DFT results

Sc2Ag3Ge3 (Pm) was studied in r²SCAN, where its theoretical band-gap energy equals 0.0 eV.
Within r2SCAN+rVV10, ZnAl2Te4 (zinc aluminum telluride) (P2, #3) is found to have a calculated density of 4.88 g cm⁻³ and an E_coh of 3.22 eV per atom. In experiments on ZnAl2Te4 (defect chalcopyrite (uncertain), I-4), the density is 4.95 g/cm³.
Within HSE06+D3, GeSb2Se5 (P-1) is found to have a theoretical band-gap energy of 1.6 eV.
FeO2 (iron dioxide) (C2/m, #12) was studied in r²SCAN, where its theoretical band-gap energy equals 0.1 eV.
AlTlPm2Li4 (R-3m, #166) was studied in r²SCAN, where its calculated density equals 5.60 g cm⁻³, its energy relative to the most stable decomposition products equals 4 meV per atom and its density of states at the Fermi level equals 0.20 per eV per atom.
Within r²SCAN, Hf2MnCaSe6 (C2/m, #12) is found to have an average volume per atom of 26 Å³ per atom.
Tc2OBr2Cl4 (C2/m, #12) was studied in HSE, where its theoretical smallest direct band-gap energy E_g,dir equals 1.67 eV.
Within r2SCAN+U+rVV10, MoBr2 (molybdenum dibromide) (P21/c, #14) is found to have a formation energy per atom of -0.6 eV per atom. Experiment gives MoBr2 (Cmce) a formation enthalpy of -62.4 kcal/mol (298 K).
a ScBP2(001) slab (I-42d, #122) was studied in r²SCAN (remark: perhaps lowered by a distortion), where its surface energy equals 0.8 J m⁻².
Within HSE, stannite CZSiS (I-42m, #121) is found to have a theoretical band-gap energy of 2.5 eV. As measured, Cu2ZnSiS4 (phase not stated) has an optical gap of 3.25 eV (300 K, unpolarized, absorption).
Within r2SCAN+rVV10, CuRb2S2 (Immm, #71) is found to have a calculated density of 3.88 g cm⁻³, an energy relative to the most stable decomposition products of 53 meV per atom and an E_coh of 3.30 eV per atom.
Al2RuFe (P4/mmm, #123) was studied in r²SCAN, where its calculated density equals 6.70 g cm⁻³, its E_coh equals 5.00 eV per atom and its density of states at the Fermi level equals 0.412 per eV per atom.
IrNdPbLiO6 (P21, #4) was studied in r²SCAN, where its shear modulus equals 44 GPa and its Young's modulus E equals 115 GPa.
Pt2Co3O7 (P3, #143) was studied in r²SCAN, where its average volume per atom equals 10 Å³ per atom.
Al3P3N8 (P4332, #212) was studied in HSE, where its elastic modulus E at the HSE06 level equals 525 GPa, its shear modulus equals 218.4 GPa and its B_0 equals 294 GPa.
Within r²SCAN, Mg3CdS4 (P-43m) is found to have an average volume per atom of 23 Å³ per atom.
MoCrF7 (C2221, #20) was studied in r2SCAN+U+rVV10, where its formation energy per atom equals -2.8 eV per atom.
RuAu2Se3 (Pm, #6) was studied in PET-MAD, harmonic, on a structure that the potential relaxed and DFT didn't, where its lowest zone-center optical phonon frequency (MLIP, imaginary shown as negative) equals -12 cm^-1, its highest zone-centre mode wavenumber from an ML force field neglecting LO/TO splitting equals 279 cm^-1, its lowest cell-doubling zone-boundary phonon frequency (MLIP, imaginary modes shown as negative) equals -21 cm^-1, its wavenumber of the largest imaginary mode from a machine-learned force field (written as negative, 0 if absent) equals -21 cm^-1 and its phonon ω_max (MLIP) equals 279 cm^-1.
Sc6Si (P-3m1, #164) was studied in r²SCAN, where its average volume per atom equals 23 Å³ per atom.
The (02-21) surface of Mn2Cu3Ga (R-3m) was studied in r²SCAN, where its surface energy equals 1.7 J m⁻².
Ca2ScNbO6 (P21/c) was studied in G0W0 with the Bethe-Salpeter equation (from r2SCAN), where its theoretical optical band gap (G0W0-BSE) equals 4.74 eV, its lowest direct exciton energy (G0W0+BSE) equals 4.74 eV and its theoretical E_b of the optical-gap exciton equals 0.69 eV.
Within r2SCAN+rVV10, VPS3 (vanadium phosphorus trisulfide) (R-3, #148) is found to have a shear modulus of 23 GPa and a Young's modulus E of 56 GPa.
Within r²SCAN, Sc3B4 (Immm, #71) is found to have an average volume per atom of 12 Å³ per atom.
KrF2 (krypton(II) fluoride) (P212121, #19) was studied in r2SCAN+rVV10, where its formation energy per atom equals -0.1 eV per atom. Experiment gives KrF2 (solid) a formation enthalpy of 20 kJ/mol (298 K).